When Co2In2Ga [Immm] is calculated with DFT (r2SCAN), the mean spins with what they induce (Co) is 1.12 μB.

When TlYBeF6 [P21/m] is calculated with r2SCAN shifted to the HSE06 gap, the refractive index at 589 nm (at 40° from a) is 1.63, the refractive index at 589 nm (at 17° from c) is 1.64 and the refractive index at 589 nm (along b) is 1.65.